DFT results

Ba$_{3}$MgO (Pm$\bar{3}$m, no. 221) by HSE06 => D(E) averaged from about 0.2 eV below to about 0.2 eV above E$_{F}$ 0.693 states/eV per atom
PbAu2ZnGa (P3m1) by HSE03 => D(E) averaged from about 0.2 eV below to about 0.2 eV above E$_{F}$ 0.359 states/eV per atom
Ga$_{3}$B$_{2}$P$_{3}$Sb$_{2}$ (R3m, no. 160), ε$_{biax}$ = +0.5% in the (0001) plane by optB86b-vdW => D(E) averaged from about 0.2 eV below to about 0.2 eV above E$_{F}$ 0.111 states/eV per atom
CaTi$_{2}$Pt$_{3}$ (P4/mmm, no. 123) by PBEsol => D(E) averaged from about 0.2 eV below to about 0.2 eV above E$_{F}$ 0.978 states/eV per atom
Hf3CO2 (Immm) by OFR2 => D(E) averaged from about 0.2 eV below to about 0.2 eV above E$_{F}$ 0.303 states/eV per atom
CaLaRuNi (Amm2, no. 38) by optB88-vdW => D(E) averaged from about 0.2 eV below to about 0.2 eV above E$_{F}$ 1.048 states/eV per atom, ⟨v$_{F}$⟩ 2.084 10⁵ m/s
LuMo5 (P4/mmm), +0.5% uniaxial strain along [100] by WC => D(E) averaged from about 0.2 eV below to about 0.2 eV above E$_{F}$ 0.768 states/eV per atom
WMoSi$_{3}$C$_{5}$ (R3m, no. 160) by r2SCAN => D(E) averaged from about 0.2 eV below to about 0.2 eV above E$_{F}$ 0.305 states/eV per atom
AlHf2Ti (P4/mmm), on the lattice of HgHf2Ti by r2SCAN => D(E) averaged from about 0.2 eV below to about 0.2 eV above E$_{F}$ 1.076 states/eV per atom, ⟨v$_{F}$⟩ 3.068 10⁵ m/s
Ta$_{3}$B$_{2}$ (P4/mbm, no. 127) by r2SCAN+D3(BJ)+SOC => D(E) averaged from about 0.2 eV below to about 0.2 eV above E$_{F}$ 0.245 states/eV per atom
ScMo$_{5}$ (Cmmm, no. 65) by HSE06 => D(E) averaged from about 0.2 eV below to about 0.2 eV above E$_{F}$ 0.433 states/eV per atom, Voigt–Reuss–Hill shear modulus 105.9 GPa, Young's modulus E in the Hill approximation 274.3 GPa, Voigt-Reuss-Hill Poisson ratio ν$_{VRH}$ 0.295, isotropic aggregate V$_{P}$ 6.340 km/s, S-wave velocity of the polycrystalline material 3.417 km/s
Cu4Si (I4/m), +2.25% uniaxial strain along [001] by OFR2 => D(E) averaged from about 0.2 eV below to about 0.2 eV above E$_{F}$ 0.266 states/eV per atom, strain energy per atom 2.099 meV atom⁻¹, stress along the uniaxial loading direction (positive for tension) 2.764 GPa